tetragonal Mg2In in I4/mmm, no. 139 by r2SCAN -> resistivity times mean free path, ρλ (along c) 9.845 10⁻¹⁶ Ω m²
tetragonal Ag3ZnIn2 in P4/mmm, no. 123, on the lattice of Mg3ZnIn2 by r2SCAN -> resistivity times mean free path, ρλ (along c) 11.37 10⁻¹⁶ Ω m²
tetragonal YAuZnAl2 in I4mm, no. 107 by r2SCAN -> resistivity times mean free path, ρλ (along c) 14.40 10⁻¹⁶ Ω m²
tetragonal ScZrRh2 in P4/mmm, no. 123 by PBEsol -> resistivity times mean free path, ρλ (along c) 8.134 10⁻¹⁶ Ω m²
tetragonal ZnZr in P4/nmm, no. 129 by r2SCAN -> resistivity times mean free path, ρλ (along c) 30.43 10⁻¹⁶ Ω m²
tetragonal Ta3VMo2 in P4/mmm, no. 123 by r2SCAN -> resistivity times mean free path, ρλ (along c) 9.239 10⁻¹⁶ Ω m²
tetragonal Sr2YLaIr in P4/mmm, no. 123 by r2SCAN -> resistivity times mean free path, ρλ (along c) 30.09 10⁻¹⁶ Ω m²
tetragonal SrPd2Si2 in I4/mmm, no. 139 by PBEsol -> resistivity times mean free path, ρλ (along c) 12.39 10⁻¹⁶ Ω m²
YPd2Al3 in P6/mmm, on the lattice of YCu2Al3 by PBEsol -> resistivity times mean free path, ρλ (along c) 11.52 10⁻¹⁶ Ω m²
rhombohedral Si2Al3 in R-3m, no. 166, on the lattice of Ga2Al3 by r2SCAN -> resistivity times mean free path, ρλ (along c) 5.469 10⁻¹⁶ Ω m²
tetragonal Mo2AlSb3 in P-4m2, no. 115, on the lattice of Nb2AlSb3 by r2SCAN -> resistivity times mean free path, ρλ (along c) 34.77 10⁻¹⁶ Ω m²
tetragonal SrAgZn in P4/nmm, no. 129, on the lattice of SrPtZn by PBEsol -> resistivity times mean free path, ρλ (along c) 26.57 10⁻¹⁶ Ω m²
trigonal CoNi2Al3 in P-3m1, no. 164 by PBEsol -> resistivity times mean free path, ρλ (along c) 7.613 10⁻¹⁶ Ω m²
SrCuGa in P4/nmm, on the lattice of SrRhGa by PBEsol -> resistivity times mean free path, ρλ (along c) 43.08 10⁻¹⁶ Ω m²
tetragonal Y3LiCu2 in P4/mmm, no. 123, on the lattice of Y3PdCu2 by r2SCAN -> resistivity times mean free path, ρλ (along c) 17.18 10⁻¹⁶ Ω m²
tetragonal Ag5Y in P4/mmm, no. 123, on the lattice of Mg5Y by PBEsol -> resistivity times mean free path, ρλ (along c) 14.03 10⁻¹⁶ Ω m²
tetragonal MgTaSb in P4/nmm, no. 129, on the lattice of MgHfSb by PBEsol -> resistivity times mean free path, ρλ (along c) 38.06 10⁻¹⁶ Ω m²
trigonal Nb4TiMo in P-3m1, no. 164 by r2SCAN -> resistivity times mean free path, ρλ (along c) 6.215 10⁻¹⁶ Ω m²
tetragonal BaPtSi3 in I4mm, no. 107 by r2SCAN -> resistivity times mean free path, ρλ (along c) 22.88 10⁻¹⁶ Ω m²
tetragonal LaAuZnGa2 in I-4m2, no. 119, on the lattice of LaCuZnGa2 by r2SCAN -> resistivity times mean free path, ρλ (along c) 11.20 10⁻¹⁶ Ω m²
tetragonal SrAgGe3 in I4mm, no. 107 by PBEsol -> resistivity times mean free path, ρλ (along c) 73.42 10⁻¹⁶ Ω m²
tetragonal ScPt3Al2 in P4/mmm, no. 123, on the lattice of ScIr3Al2 by PBEsol -> resistivity times mean free path, ρλ (along c) 16.03 10⁻¹⁶ Ω m²
tetragonal Ta2Au in I4/mcm, no. 140 by PBEsol -> resistivity times mean free path, ρλ (along c) 12.76 10⁻¹⁶ Ω m²
hexagonal SrCuSn in P63/mmc, no. 194, on the lattice of SrCuGe by PBEsol (remark: doubtful: two programs disagree under PBEsol) -> resistivity times mean free path, ρλ (along c) 64.17 10⁻¹⁶ Ω m²
rhombohedral BaSrPdSi in R3m, no. 160 by r2SCAN -> resistivity times mean free path, ρλ (along c) 123.8 10⁻¹⁶ Ω m²
trigonal Y3CuZn2 in P-3m1, no. 164, on the lattice of Y3AuZn2 by r2SCAN -> resistivity times mean free path, ρλ (along c) 18.71 10⁻¹⁶ Ω m²
hexagonal NiCo2SiGe in P-6m2, no. 187, at 12 GPa by r2SCAN -> resistivity times mean free path, ρλ (along c) 14.23 10⁻¹⁶ Ω m²
CaRu2Sb2 in I4/mmm, on the lattice of LaRu2Sb2 by PBEsol -> resistivity times mean free path, ρλ (along c) 15.70 10⁻¹⁶ Ω m²
tetragonal PdCuSi2 in P4/mmm, no. 123 by r2SCAN -> resistivity times mean free path, ρλ (along c) 7.247 10⁻¹⁶ Ω m²
rhombohedral PdAlO2 in R-3m, no. 166 by r2SCAN+rVV10 -> resistivity times mean free path, ρλ (along c) 334.2 10⁻¹⁶ Ω m²
tetragonal TiPd4 in I4/m, no. 87, on the lattice of TiCu4 by PBEsol -> resistivity times mean free path, ρλ (along c) 11.13 10⁻¹⁶ Ω m²
tetragonal CaAu2GaGe in I4mm, no. 107, on the lattice of CaRh2GaGe by PBEsol -> resistivity times mean free path, ρλ (along c) 11.16 10⁻¹⁶ Ω m²